According to DFT (PBEsol), strontium yttrium ruthenate (C2/m, No. 12) has a ⟨d⟩ from the Y site to its 6 NNs of 2.202 Å.
At the r2SCAN meta-GGA level, Y4SeS4 (C2/m, No. 12) shows a ⟨d⟩ from the Y site to its 6 NNs of 2.782 Å.
At the DFT (PBEsol) level, YLaNa2Se4 (P2/m, No. 10) shows a ⟨d⟩ from the Y site to its 6 NNs of 2.870 Å.